Calculated properties

Within rev-vdW-DF2//r²SCAN+rVV10, the reaction Ru(EtCp)2 → C14H17Ru* + H* (by C-H scission; Ru(EtCp)2 = bis(ethylcyclopentadienyl)ruthenium) at a full inhibitor layer of bis(dimethylamino)dimethylsilane (bound by SiMe2(NMe2)2 + H* → SiC4H12N* + C2H7N; 2.0 per nm²) on amorphous MoO₃ with 4.1 OH/nm² (model of the native oxide on Mo) (surface cell area 1.46 nm²) (remark: not checked against measurements; its electronic state is in doubt; one patch of a glass that a learned potential made) is found to have a reaction energy from the separated reactants to the adsorbed products of -0.10 eV.

The reaction [C6H6N]* + HfCpCl3 → Cl* + [C6H6N]Hf(C5H5)Cl2 (HfCpCl3 = trichloro(cyclopentadienyl)hafnium) at a full inhibitor layer of aniline (bound by aniline + OH* → C6H6N* + H2O; 4.2 per nm²) on OH-terminated amorphous HfO₂ (6.7 OH nm⁻²) (in-plane cell area 1.19 nm², pressure of the gas 10 Pa) was studied in transition-state theory on HSE06-D3(BJ)//r²SCAN+rVV10 (remark: not checked against measurements; one patch of a glass that a learned potential made; with estimated vibrations), where its log10 of the net turnover frequency in s⁻¹ at 150 °C, neglecting competing reactions equals -12.0, its log10 of the net turnover frequency in s⁻¹ at 250 °C, neglecting competing reactions equals -10.2 and its log10 of the net turnover frequency in s⁻¹ at 350 °C, neglecting competing reactions equals -9.0.

Within transition-state theory on optB88-vdW//r²SCAN+rVV10, the reaction Hf(MeCp)2Me2 → C14H19Hf* + H* (by C-H scission; Hf(MeCp)2Me2 = dimethylbis(methylcyclopentadienyl)hafnium) at a full inhibitor layer of (dimethylamino)trimethylsilane (bound by SiMe3(NMe2) → SiC5H14N* + ½ H2; 2.0 per nm²), less one molecule per cell, on bare W(110) (1.48 nm² cell, gas at 10 Pa) (remark: not checked against measurements; other bonds change too; with estimated vibrations) is found to have a log10 of the net turnover frequency in s⁻¹ at 150 °C, neglecting competing reactions of 4.1, a log10 of the net turnover frequency in s⁻¹ at 250 °C, neglecting competing reactions of 4.1 and a log10 of the net turnover frequency in s⁻¹ at 350 °C, neglecting competing reactions of 4.0.

The reaction O-H* + WCl5 → O-WCl4* + HCl on TiN(111), with a full layer of O in the places of the next N, and H on one O in three (0.93 nm² cell, gas at 10 Pa) was studied in transition-state theory on rev-vdW-DF2//r²SCAN+rVV10 (remark: this method missed its lab check on sticking probabilities; a lower path may exist; crowded by its periodic images; includes a surface proton's move; other bonds change too; the adsorbed molecule is an ion), where its Arrhenius activation energy of the surface reaction starting from the adsorbed state at 250 °C equals 1.09 eV and its log10 of the rate constant from the adsorbed state in s⁻¹ at 250 °C equals 3.1.

Within transition-state theory on r²SCAN+rVV10, the reaction [C2H4S2]H* + HfCl4 → [C2H4S2]HfCl3* + HCl at a full inhibitor layer of 1,2-ethanedithiol (bound by ethanedithiol → C2H5S2* + ½ H2; 6.1 per nm²), less one molecule per cell, on bare Cu(111) (1.48 nm² cell, gas at 10 Pa) (remark: not checked against measurements; from a constrained structure, not a true saddle; the products lie above the transition state; the reference layer relaxed to a lower form; the separated products may be too high; with estimated vibrations) is found to have a log10 of the net turnover frequency in s⁻¹ at 150 °C, neglecting competing reactions of -1.9, a log10 of the net turnover frequency in s⁻¹ at 250 °C, neglecting competing reactions of 0.0 and a log10 of the net turnover frequency in s⁻¹ at 350 °C, neglecting competing reactions of 0.3.

Within transition-state theory on r²SCAN+rVV10, the reaction Hf(NMe2)4 → C8H23HfN4* + H* (by C-H scission; Hf(NMe2)4 = tetrakis(dimethylamido)hafnium) at a full inhibitor layer of butyl(dimethylamino)dimethylsilane (bound by SiMe2(nBu)(NMe2) → SiC8H20N* + ½ H2; 1.9 per nm²), less one molecule per cell, on bare Ru(0001) (1.57 nm² cell, gas at 10 Pa) (remark: not checked against measurements; a higher saddle may lie on the way; an unconfirmed saddle; no path to this product was searched; the inhibitors move aside, over an unknown barrier; with estimated vibrations) is found to have a log10 of the reverse rate constant in s⁻¹ at 250 °C of 6.1.

Tricarbonyl(trimethylenemethane)ruthenium adsorbed on a full inhibitor layer of (dimethylamino)dimethyl(3,3,3-trifluoropropyl)silane (bound by SiMe2(C2H4CF3)(NMe2) + H* → SiC5H10F3* + C2H7N; 2.1 per nm²) on OH-terminated amorphous SiO₂ (4.1 OH nm⁻²) (in-plane cell area 1.45 nm², pressure of the gas 10 Pa) was studied in transition-state theory on rev-vdW-DF2//r²SCAN+rVV10 (remark: not checked against measurements; one patch of a glass that a learned potential made; the slab has a lower form; with estimated vibrations), where its log10 of the equilibrium fractional coverage by the intact molecule at 250 °C, ignoring reactions equals -9.3.

Within transition-state theory on rev-vdW-DF2//r²SCAN+rVV10, the reaction [C4H10O3P]H* + Ru(EtCp)2 → [C4H10O3P]Ru(EtCp)* + EtCpH (Ru(EtCp)2 = bis(ethylcyclopentadienyl)ruthenium) at a full inhibitor layer of butylphosphonic acid (bound by BuPO3H2 + OH* → PC4H10O3* + H2O; 4.5 per nm²) on hydroxylated monoclinic ZrO₂ (1̄11) surface with a bridging OH density of 4.5 nm⁻² (in-plane cell area 1.33 nm², pressure of the gas 10 Pa) (remark: not checked against measurements; the reference layer relaxed to a lower form; with estimated vibrations) is found to have a decadic logarithm of the rate constant for release of the gaseous product from the surface in s⁻¹ at 250 °C of 9.4.

Within r²SCAN+rVV10, the reaction [C4H9O3P]H* + HfCl4 → [C4H9O3P]HfCl3* + HCl at a full inhibitor layer of butylphosphonic acid (bound by BuPO3H2 + OH* → PC4H10O3* + H2O; 1.4 per nm²), less one molecule per cell, on a-WO₃ surface (4.1 OH nm⁻²) representing the native oxide of tungsten (surface cell area 1.46 nm²) (remark: one patch of a glass that a learned potential made) is found to have a Bader charge of the reacting O atom at the transition state of -1.49 e, a Bader charge of the reacting H atom at the transition state of 0.51 e, a Bader charge of the reacting Hf atom at the transition state of 2.55 e and a Bader charge of the reacting Cl atom at the transition state of -0.52 e.

Tetrakis(dimethylamido)hafnium adsorbed on a full inhibitor layer of (3-aminopropyl)triethoxysilane (bound by APTES → SiC9H22NO3* + H*; 1.7 per nm²) on amorphous Si₃N₄ with surface densities of 4.3 NH₂ and 4.3 NH per nm² (surface cell area 1.16 nm²) was studied in ωB97M-V//r²SCAN+rVV10 (remark: not checked against measurements; one patch of a glass that a learned potential made; the reference layer relaxed to a lower form; the slab has a lower form), where its molecular adsorption energy (negative if bound) equals -1.08 eV.

Within ωB97M-V//r²SCAN+rVV10, the reaction Ru(tmm)(CO)3 → Ru(tmm)(CO)2* + CO (Ru(tmm)(CO)3 = tricarbonyl(trimethylenemethane)ruthenium) on (2×1)-reconstructed Si(100) with each dimer capped by one OH and one H (OH groups all on the same side of the row) (surface cell area 1.18 nm²) (remark: not checked against measurements) is found to have a reaction energy from the separated reactants to the adsorbed products of 0.52 eV, an energy of the separated products relative to the separated reactants of 0.72 eV and a desorption energy of the gaseous by-product of 0.19 eV.

The reaction Si(OH)(OtBu)3 → Si(OH)(OtBu)2* + OtBu* (Si(OH)(OtBu)3 = tris(tert-butoxy)(hydroxy)silane) at a full inhibitor layer of aniline (bound by aniline → C6H6N* + ½ H2; 2.6 per nm²) on bare Mo(110) surface (in-plane cell area 1.54 nm², pressure of the gas 10 Pa) was studied in transition-state theory on optB88-vdW//r²SCAN+rVV10 (remark: not checked against measurements; from a constrained structure, not a true saddle; the final products' energy is unknown; with estimated vibrations), where its log10 of the net turnover frequency in s⁻¹ at 150 °C, neglecting competing reactions equals -48.5, its log10 of the net turnover frequency in s⁻¹ at 250 °C, neglecting competing reactions equals -40.0 and its log10 of the net turnover frequency in s⁻¹ at 350 °C, neglecting competing reactions equals -34.2.

The reaction C11H19O2* + H2 → Hthd + H* at a full inhibitor layer of 2,2,6,6-tetramethyl-3,5-heptanedione (enol) (bound by Hthd + OH* → C11H19O2* + H2O; 1.8 per nm²) on amorphous Al2O3 with 7.2 OH per nm² (1.11 nm² cell, gas at 10 Pa) was studied in transition-state theory on optB88-vdW//r²SCAN+rVV10 (remark: r2SCAN+rVV10 missed its lab check on layers' densities and losses; a higher saddle may lie on the way; crowded by its periodic images; one patch of a glass that a learned potential made; the slab has a lower form), where its Arrhenius activation energy of the surface reaction starting from the adsorbed state at 250 °C equals 1.99 eV, its log10 of the rate constant from the adsorbed state in s⁻¹ at 250 °C equals -8.2 and its log10 of the reactive sticking coefficient at 250 °C equals -24.1.